Mg2Cd2Zn2Se3S3 (space group P1) was studied in r²SCAN+D3(BJ) (remark: doubtful: it includes the strain energy of another functional's geometry), where its heat of formation equals -1.09 eV/atom.
Within MACE-MPA-0 (machine-learned potential), LiYCu4 (space group F-43m) is found to have a K0 of 73 GPa.
Within PET-MAD-S 1.6+D3(BJ) (machine-learned potential), Al2Ga2TeSe5 (space group No. 1) is found to have a Hill-averaged shear modulus GH of 21.79 GPa, a VRH Young's modulus of 53.76 GPa, a maximum phonon frequency at Γ (simulation cell) of 409.5 cm⁻¹, an energy of mixing ΔE_mix (reference states: GaAlSe3 and GaAlTe3, both in space group Cc) of 2.216 meV atom⁻¹, a Hill-averaged Poisson ratio of 0.233 and a longitudinal wave velocity of the polycrystalline aggregate of 3.706 km s⁻¹.
Al2AgAsTe2 (space group No. 119) was studied in HSE06 hybrid DFT, where its calculated Eg^dir equals 1.668 eV.
Within HSE06 hybrid DFT, VCu2LiSe2S2 (space group No. 3) is found to have an atomic volume of 23.3 A^3/atom.
Within PET-OMat-S (machine-learned potential), ordered Mg0.5Zn0.5Se (space group No. 115) (+2.25% (001) biaxial strain) is found to have an E_strained − E_unstrained of 4.543 meV atom⁻¹ and a mean in-plane normal stress in the tension-positive convention of 1.243 GPa.
YHTeSe (space group Pm) was studied in HSE06+D3, where its ⟨dNN⟩ for Se equals 2.191 Å and its ⟨dNN⟩ for Te equals 2.300 Å.
Within DFT (PBEsol), ordered In0.75Al0.25As (space group No. 160) (uniaxial [11-20] strain of +0.8%) is found to have an E_strained − E_unstrained of 0.396 meV atom⁻¹ and a uniaxial stress (+ tensile, − compressive) of 0.598 GPa.
MgBaAsBr (space group No. 129) was studied in vdW-DF3-opt1, where its atomic volume equals 28.5 A^3/atom.
Within DFT (PBEsol), OsVSb (space group No. 216) is found to have a Hill-averaged shear modulus GH of 54.35 GPa, a VRH Young's modulus of 149.2 GPa, an elastic stiffness constant C11 of 273.0 GPa, an elastic stiffness constant C12 of 156.2 GPa, an elastic stiffness constant C44 of 51.82 GPa and a Hill-averaged Poisson ratio of 0.373.
Within HSE06 hybrid DFT, NbWAlCu (space group Pmm2) (on the lattice of NbWIrCu) is found to have an electronic density of states near the Fermi level (within about 0.2 eV) of 0.455 states/eV per atom and an average electron speed at the Fermi level of 3.976 10⁵ m/s.
Pb2GeSeTe2 (space group Imm2) was studied in DFT (PBEsol), where its heat of formation equals -0.30 eV/atom.
Within r2SCAN meta-GGA, rock-salt GaTe (space group Fm-3m) (+0.75% biaxial strain in the (001) plane) is found to have a calculated band gap of 0.00 eV. When unstrained GaTe (phase not stated) is measured, the band gap is 1.65 eV (direct).
Zn3V (space group No. 221) was studied in PBEsol+SOC, where its electronic density of states near the Fermi level (within about 0.2 eV) equals 0.487 states/eV per atom.
SnInCu6 (space group No. 187) (with the lattice vectors of Ni6InSn) was studied in r2SCAN meta-GGA, where its bulk resistivity at room temperature equals 4.5 μΩ-cm.
CuAlTe2 (space group Pm) (at 2 GPa) was studied in PET-OMAD-S+D3(BJ) (machine-learned potential) (remark: without LO-TO splitting), where its ω_max(Γ) equals 368 cm⁻¹.
Ca2Os2Ge2C (space group C2/m) (+3.6% shear strain between [010] and [001]) was studied in PET-OMAD-S (machine-learned potential), where its min. optical phonon freq. at Γ (imag. as negative) equals 98.67 cm⁻¹.
Within mBJ, MgGe3O4 (space group No. 107) is found to have a calculated band gap of 2.46 eV.
Sr2Au2CoO2S2 (space group I4/mmm) was studied in r2SCAN meta-GGA, where its magnetization M equals 0.30 Bohr magnetons per atom.
W2CuYO8 (space group No. 2) was studied in evGW0@r²SCAN, where its calculated band gap equals 2.58 eV.
Within LAK, FeScO3 (space group No. 38) (remark: not the ground state) is found to have a magnetization M of 1.00 Bohr magnetons per atom.
Within r2SCAN meta-GGA, Ta2TiZrGe2 (space group No. 107) is found to have an a of 3.834 Å, a c-axis lattice parameter of 14.60 Å, a ρ of 9.998 g/cc, a mean nearest-neighbour (NN) spacing of 2.725 Å and an average distance between Zr and its 5 nearest neighbours of 2.759 Å.
Within AM05, Hf2InN (space group R-3m) is found to have an atomic volume of 16.3 A^3/atom.
Within HSE06 hybrid DFT, Nb3Ta2CN4 (space group No. 156) is found to have a calculated band gap of 0.00 eV.
NiWB2 (space group Pm) was studied in MS0, where its electronic density of states near the Fermi level (within about 0.4 eV) equals 0.369 states/eV per atom.
Within HSE06 hybrid DFT, LaAg2Ca (space group No. 225) (with the lattice vectors of CaMg2La) is found to have an electronic density of states near the Fermi level (within about 0.2 eV) of 0.722 states/eV per atom and an average electron speed at the Fermi level of 5.325 10⁵ m/s.
Cs2Mg2SbBi (space group No. 99) was studied in DFT (PBEsol) (remark: doubtful), where its static k value equals 13.4.
Within DFT-LDA, Pb5SSeTe3 (space group No. 160) is found to have a Hill-averaged shear modulus GH of 31.88 GPa, a VRH Young's modulus of 79.66 GPa, a Hill-averaged Poisson ratio of 0.250, a longitudinal wave velocity of the polycrystalline aggregate of 3.325 km s⁻¹ and a polycrystalline shear wave velocity of 1.921 km s⁻¹.
Ca3Zn5O8 (space group P3m1) was studied in DFT (PBEsol), where its K0 equals 108 GPa.
BaB2SiS6 (space group P1) was studied in HSE06 hybrid DFT, where its calculated band gap equals 3.76 eV.
BaBeSbH (space group P3m1) was studied in DFT (PBEsol), where its K0 equals 50 GPa.
Ti3HfCN3 (space group No. 221) was studied in BEEF-vdW, where its atomic volume equals 10.4 A^3/atom.